DFT results

As4GaIn6P3 (space group R3m), silicon-for-arsenic substitution (SiAs) (site 4 of 4), on 1 of 16 sublattice sites
functional: r2SCAN+rVV10
remark: doubtful: it includes the strain energy of another functional's geometry
energy of substitution: 1.7 eV

strontium hafnate (SrHfO3) (space group Cmcm), yttrium-for-strontium substitution (YSr) (8-fold site), on 1 of 8 sublattice sites
functional: PET-OMat-S+D3(BJ) (machine-learned potential)
energy of substitution: 0.3 eV

Cu3LaO4 (space group Pm-3n), silver-for-copper substitution (AgCu), on 1 of 12 sublattice sites
functional: DFT (r2SCAN)
energy of substitution: 0.5 eV

Al3AsInSb3 (space group Amm2), germanium-for-aluminum substitution (GeAl) (next to 1 As and 3 Sb), on 1 of 12 sublattice sites
functional: r2SCAN+D3(BJ)-ATM+SOC
remark: doubtful: it includes the strain energy of another functional's geometry
energy of substitution: 1.5 eV

Ir3Ru3W2 (space group P-6m2), molybdenum-for-tungsten substitution (MoW) (site 1 of 2), on 1 of 6 sublattice sites
functional: hybrid DFT (HSE06)
energy of substitution: 0.1 eV

PtS5Se3Sn3 (space group Pm), nitrogen-for-sulfur substitution (NS) (site 1 of 5), on 1 of 10 sublattice sites
functional: optB88-vdW
remark: doubtful: it includes the strain energy of another functional's geometry
energy of substitution: 2.9 eV

Al2CuNi3Ti2 (space group P3m1), cobalt-for-nickel substitution (CoNi) (next to 3 Al, 1 Cu, 3 Ni and 4 Ti), on 1 of 12 sublattice sites
functional: hybrid DFT (HSE06)
energy of substitution: 0.8 eV

IrTa (space group Pmma), germanium-for-iridium substitution (GeIr) (site 1 of 2), on 1 of 12 sublattice sites
functional: DFT (r2SCAN)
energy of substitution: 1.3 eV

MgO4SiZn (space group Pmc2_1), silver-for-magnesium substitution (AgMg), on 1 of 4 sublattice sites
functional: DFT (PBEsol)
energy of substitution: 6.6 eV

CuAlSeTe (space group I212121), S substituting for Se, 1 in 8
functional: DFT (PBEsol)
energy of substitution: -0.3 eV

La2Zn6Ge3 (space group P-62m), Ga substituting for Zn (7-fold site), 1 in 18
functional: PET-MAD-S 1.6 (machine-learned potential)
energy of substitution: 0.2 eV

AlN2RuTi4 (space group P-6m2), tin-for-ruthenium substitution (SnRu), on 1 of 4 sublattice sites
functional: hybrid DFT (HSE06)
remark: doubtful
energy of substitution: -0.2 eV

AgCaLaSi3 (space group Fmmm), germanium-for-silicon substitution (GeSi) (site 1 of 2), on 1 of 12 sublattice sites
functional: DFT (PBEsol)
energy of substitution: 0.0 eV

As3Ga2In3P2 (space group Cm), carbon-for-phosphorus substitution (CP) (next to 2 Ga and 2 In), on 1 of 6 sublattice sites
functional: r2SCAN+rVV10+SOC
remark: doubtful: it includes the strain energy of another functional's geometry
energy of substitution: 3.1 eV

CoTa2 (space group I4/mcm), zirconium-for-tantalum substitution (ZrTa), on 1 of 16 sublattice sites
functional: TM
remark: doubtful: it includes the strain energy of another functional's geometry
energy of substitution: 0.3 eV

Co4Ga3Sn (space group R-3m), aluminum-for-tin substitution (AlSn), on 1 of 4 sublattice sites
functional: DFT (r2SCAN)
remark: doubtful
energy of substitution: -1.6 eV

GeHf3Ru4 (space group Pmmm), aluminum-for-germanium substitution (AlGe), on 1 of 4 sublattice sites
functional: hybrid DFT (HSE06)
remark: doubtful: it includes the strain energy of another functional's geometry
energy of substitution: -1.1 eV

Ba2CuPtSb2 (space group P-6m2), tin-for-antimony substitution (SnSb) (next to 3 Pt), on 1 of 8 sublattice sites
functional: MACE-MPA-0 (machine-learned potential)
energy of substitution: 0.6 eV

CaHfK2Se4 (space group P2/m), strontium-for-potassium substitution (SrK) (site 2 of 2), on 1 of 8 sublattice sites
functional: MACE-MPA-0 (machine-learned potential)
energy of substitution: -1.4 eV

Cl6K2S (space group Fm-3m), selenium-for-chlorine substitution (SeCl), on 1 of 24 sublattice sites
functional: DFT (PBEsol)
energy of substitution: 2.1 eV

Nb2PdSi2 (space group P4/mbm), titanium-for-niobium substitution (TiNb), on 1 of 12 sublattice sites
functional: DFT (r2SCAN)
energy of substitution: -0.5 eV

Pt5S2Se3Te5 (space group P3m1), bismuth-for-tellurium substitution (BiTe) (site 4 of 5), on 1 of 15 sublattice sites
functional: OFR2
remark: doubtful: it includes the strain energy of another functional's geometry
energy of substitution: 0.0 eV

MgCu2Zn10 (space group P-1), Co substituting for Cu (site 2 of 2), 1 in 4
functional: MACE-MPA-0 (machine-learned potential)
remark: doubtful
energy of substitution: 0.1 eV

Ge4Ir (space group P3_121), palladium-for-germanium substitution (PdGe) (site 1 of 3), on 1 of 24 sublattice sites
functional: DFT (PBEsol)
energy of substitution: 0.0 eV